First-principles data

r2SCAN predicts that Ba2 Cu2 Hf1 S2 Se3 (space group C2/m, monoclinic) has a mean nearest-neighbor distance dNN(S) of 2.323 Å and a mean nearest-neighbor distance dNN(Se) of 2.445 Å.
r²SCAN+D3(BJ) predicts that ordered Sb2Te2.75S0.25 (space group Pm, monoclinic) has a mean nearest-neighbor distance dNN(S) of 2.523 Å and a mean nearest-neighbor distance dNN(Te) of 2.874 Å.
HSE06 gives CsAlC2S5O (space group P1) a mean nearest-neighbor distance dNN(S) of 1.716 Å.
r2SCAN gives Ba3 O1 S1 Se3 Si1 (space group Cm, monoclinic) a mean nearest-neighbor distance dNN(S) of 2.109 Å and a mean nearest-neighbor distance dNN(Se) of 2.597 Å.
r²SCAN+D3(BJ) gives ordered AlGaTe0.5S0.5Se2 (space group Pm, monoclinic) (remark: doubtful) a mean nearest-neighbor distance dNN(S) of 2.250 Å.
PBEsol gives K1 P1 S1 Se1 (space group Cc, monoclinic) a mean nearest-neighbor distance dNN(S) of 2.037 Å.
r²SCAN+D3(BJ) predicts that ordered CdNSe0.5S2.5 (space group P1, triclinic) has a mean nearest-neighbor distance dNN(S) of 1.696 Å.
r2SCAN gives Sr2Se5S (space group P1) a mean nearest-neighbor distance dNN(S) of 2.238 Å.
r2SCAN predicts that NaLa2TaS5O (space group P1) has a mean nearest-neighbor distance dNN(S) of 2.464 Å.
r2SCAN predicts that ordered In0.5Ga0.5S (space group P2_1/m, monoclinic) has a mean nearest-neighbor distance dNN(S) of 2.262 Å.
HSE06 gives ordered Ag2CdSiSe3.5S0.5 (space group Pm, monoclinic) a mean nearest-neighbor distance dNN(S) of 2.140 Å and a mean nearest-neighbor distance dNN(Se) of 2.286 Å.
r2SCAN predicts that Li2 Na1 S7 Se2 (space group Imm2, orthorhombic) has a mean nearest-neighbor distance dNN(S) of 2.076 Å.
PBEsol predicts that Cu1 S1 Se2 Sn1 Y1 (space group Cc, monoclinic) has a mean nearest-neighbor distance dNN(S) of 2.285 Å and a mean nearest-neighbor distance dNN(Se) of 2.443 Å.
r2SCAN gives B2 Ga1 O1 S5 Sr1 (space group P1, triclinic) a mean nearest-neighbor distance dNN(S) of 1.824 Å.
r2SCAN predicts that ordered Ba2SiSe1.5S2.5 (space group P1, triclinic) has a mean nearest-neighbor distance dNN(S) of 2.129 Å.
r2SCAN predicts that La2 Na1 O2 S4 Ta1 (space group P1, triclinic) has a mean nearest-neighbor distance dNN(S) of 2.476 Å.